First-principles data

- monoclinic HfO2 in P21/c, Br on O's site, charge -1, on the O site with 3 Hf at 2.04 to 2.14 Å: DFT-r2SCAN (remark: such values missed their lab check, which had only other elements; the frozen core may make Hf's shifts 10 to 20% too large) Hf 4f binding energy shift from the defect-free crystal in the initial-state approximation, for one atom 2.5 Å from the defect centre (lower value of 2 site types at this distance) -1.09 eV, initial-state Hf 4f core-level binding energy shift relative to the pristine crystal for an atom 2.5 Å from the defect center (higher value of 2 inequivalent site types at that distance) 0.03 eV, initial-state shift in Hf 4f core-electron binding energy (ΔCEBE) from its perfect-crystal value, for a single atom 2.7 Å from the defect center 0.17 eV, initial-state shift in Hf 4f core-electron binding energy (ΔCEBE) from its perfect-crystal value, for a single atom 3.1 Å from the defect center -0.05 eV, initial-state shift in Hf 4f core-electron binding energy (ΔCEBE) from its perfect-crystal value, for a single atom 3.3 Å from the defect center 0.00 eV, initial-state shift in Hf 4f core-electron binding energy (ΔCEBE) from its perfect-crystal value, for a single atom 4.5 Å from the defect center -0.32 eV